Simulation summary

W–O glass (25 at.% W and 75 at.% O), Nb at the W position, mean of the individual site values
functional: r2SCAN
remark: the same calculation in HSE06 failed its lab check; a learned potential made the glass
transition level above valence band (0/-1): 0.48 eV
transition level above valence band (-1/-2): 2.69 eV
transition level above valence band (-2/-3): 2.89 eV
transition level above valence band (-1/-3): 2.79 eV

Sr–Ti–O glass (20 at.% Sr, 20 at.% Ti and 60 at.% O), Sr vacancy, mean of the individual site values
functional: HSE06
remark: this method failed its lab check; a learned potential made the glass
transition level above valence band (0/-1): 2.00 eV
transition level below conduction band (0/-1): 2.81 eV
transition level above valence band (-1/-2): 1.32 eV
transition level below conduction band (-1/-2): 3.48 eV
transition level above valence band (0/-2): 1.66 eV
transition level below conduction band (0/-2): 3.15 eV